## Ni2Te in P63/mmc
r²SCAN results
density of states within about 0.2 eV of the Fermi energy: 0.753 states/eV per atom